Computed values

Formula & Symmetry & Case & Theory & Remark & Result \\
\hline
In$_{3}$Al$_{2}$P$_{3}$Sb$_{2}$(010) slab & Cm, No. 8 & 4.2 Å thick & PBEsol+D3(BJ) & doubtful: it includes the strain energy of another functional's geometry & surface energy 0.76 J/m2 \\
Sc$_{2}$ZrN$_{3}$ & Immm, No. 71 & - & MS-B86bl & - & calculated band gap 0.00 eV \\